Computed values

TiV3O8 [P1], Fe substituting for V (site 1 of 3), 1 in 9 by LDA -> density of states within about 0.4 eV of the Fermi level 0.496 states/eV per atom, spin polarisation near the Fermi level 36.21 %, net spin moment of the cell 10.65 μB, largest spin moment on one atom 3.592 μB
Sr₆AuN [C2/m, no. 12], S dopant on a N site (S_N), 1-in-4 replacement by HSE06 -> density of states within about 0.4 eV of the Fermi level 0.641 states/eV per atom
Zr₃Nb₂CN₄ [Cm, no. 8], W dopant on a Nb site (W_Nb) (next to 3 C and 3 N), 1-in-6 replacement by HSE12s -> density of states within about 0.4 eV of the Fermi level 0.271 states/eV per atom
V₇Ru [Im3̄m, no. 229], neutral Ru vacancy (Vac_Ru), periodic cell with 32 atoms by AM05 -> density of states within about 0.4 eV of the Fermi level 1.346 states/eV per atom
TiNb3C2N2 [R3m], neutral N vacancy (next to 3 Nb and 3 Ti), 32-atom cell by r2SCAN+SOC -> density of states within about 0.4 eV of the Fermi level 0.329 states/eV per atom
V₃B₂ [P4/mbm, no. 127] by r2SCAN+SOC -> density of states within about 0.4 eV of the Fermi level 0.367 states/eV per atom
Mg3Ru2Ga3 [P-62m] by HSE06 -> density of states within about 0.4 eV of the Fermi level 0.373 states/eV per atom
ordered Hf₀.₂₅Ti₀.₇₅Si [Pmc2₁, no. 26], neutral Hf vacancy (V_Hf), periodic cell with 32 atoms by r2SCAN+SOC -> density of states within about 0.4 eV of the Fermi level 0.457 states/eV per atom
Ti₃V₃Pt₂ [R32, no. 155] by HSE03 -> density of states within about 0.4 eV of the Fermi level 0.569 states/eV per atom, shear modulus (Hill average) 109.1 GPa, Young's modulus (Hill average) 278.7 GPa, highest zone-centre vibration of the computed cell 356.4 cm⁻¹, energy of mixing from Ti3Pt and V3Pt in the Pm-3n structure -34.60 meV/atom, Poisson's ratio (Hill average) 0.277
La8AsSe4S3 [R-3m] by HSE06 -> density of states within about 0.4 eV of the Fermi level 0.384 states/eV per atom
TiAuAl₂ [P4/mmm, no. 123] by LDA -> density of states within about 0.4 eV of the Fermi level 0.485 states/eV per atom
ordered In₀.₂Ga₀.₈As₀.₄Sb₀.₆ [R3m, no. 160], P dopant on a Sb site (P_Sb) (site 3 of 3), 1-in-9 replacement by HSE06 -> density of states within about 0.4 eV of the Fermi level 0.018 states/eV per atom
ZrNi₅Si [P4/mmm, no. 123], Fe dopant on a Ni site (Fe_Ni) (12-fold site), 1-in-20 replacement by PBEsol -> density of states within about 0.4 eV of the Fermi level 0.371 states/eV per atom
BaCu₂Ga₅ [C2/m, no. 12] by PBEsol -> density of states within about 0.4 eV of the Fermi level 0.317 states/eV per atom
Pt9CuSn2 [P4/mmm] by HSE06 -> density of states within about 0.4 eV of the Fermi level 0.549 states/eV per atom
Ti₂Rh [I4/mmm, no. 139], Sr dopant on a Rh site (Sr_Rh), 1-in-9 replacement by PBEsol -> density of states within about 0.4 eV of the Fermi level 0.862 states/eV per atom
LiIrBi₂O₆ [R3, no. 146], Si dopant on a Bi site (Si_Bi) (site 2 of 2), 1-in-6 replacement by r²SCAN -> density of states within about 0.4 eV of the Fermi level 0.420 states/eV per atom
ScTiIr [P31m], W substituting for Ti, 1 in 9 by BEEF-vdW -> density of states within about 0.4 eV of the Fermi level 1.028 states/eV per atom
TaSnS₃Se [P3m1, no. 156], P dopant on a S site (P_S) (site 2 of 3), 1-in-12 replacement by r2SCAN-L -> density of states within about 0.4 eV of the Fermi level 0.390 states/eV per atom
NbCoNi₃Ag [R3m, no. 160] by r²SCAN -> density of states within about 0.4 eV of the Fermi level 0.830 states/eV per atom, energy of mixing from NbCo4Ag and NbNi4Ag in the F-43m structure 46.32 meV/atom
CdSn₇O₈ [P4mm, no. 99] by rVV10 -> density of states within about 0.4 eV of the Fermi level 0.099 states/eV per atom
Ta₅V₃Mo₄Os₄ [P4̄3m, no. 215] by r²SCAN -> density of states within about 0.4 eV of the Fermi level 0.383 states/eV per atom, energy of mixing from Ta2MoOs and V2MoOs in the Fm-3m structure 43.41 meV/atom
HfNbCoSi₂ [C2/m, no. 12], Ga dopant on a Si site (Ga_Si) (next to 3 Co, 4 Hf, 1 Nb and 1 Si), 1-in-12 replacement by HSE06 -> density of states within about 0.4 eV of the Fermi level 0.393 states/eV per atom
Ba2MgZn3Si4 [P-4m2], Pb substituting for Si (site 1 of 3), 5% Pb by rMS-RPBEl (remark: doubtful) -> density of states within about 0.4 eV of the Fermi level 0.207 states/eV per atom
ScPdNi₂ [P4/mmm, no. 123], Ag dopant on a Pd site (Ag_Pd), 1-in-8 replacement by PBEsol -> density of states within about 0.4 eV of the Fermi level 0.935 states/eV per atom, largest spin moment on one atom 0.189 μB
Ca₉Ag₁₈Cd₂Ga₁₆ [Cm, no. 8], middle one of the dopant pairs by HSE06 -> density of states within about 0.4 eV of the Fermi level 0.419 states/eV per atom
Zr5GaSn3 [P63/mcm] by LDA -> density of states within about 0.4 eV of the Fermi level 0.650 states/eV per atom
Hf₂Ge [I4/mcm, no. 140], Ir dopant on a Hf site (Ir_Hf), 1-in-16 replacement by PBEsol -> density of states within about 0.4 eV of the Fermi level 0.508 states/eV per atom
SnGeSi₄ [P3m1, no. 156], neutral Si vacancy (V_Si) (site 7 of 8), periodic cell with 36 atoms by LDA -> density of states within about 0.4 eV of the Fermi level 0.166 states/eV per atom
Hf₃IrAu₂Al₃ [P31m, no. 157], neutral Au vacancy (V_Au), periodic cell with 27 atoms by r2SCAN+SOC -> density of states within about 0.4 eV of the Fermi level 0.472 states/eV per atom
Zr4Zn2In5 [P2/m] by r2SCAN+SOC -> density of states within about 0.4 eV of the Fermi level 0.402 states/eV per atom
Pd₇Al₃ [P1̄, no. 2], Hg dopant on an Al site (Hg_Al) (10-fold site), 1-in-9 replacement by BEEF-vdW -> density of states within about 0.4 eV of the Fermi level 0.317 states/eV per atom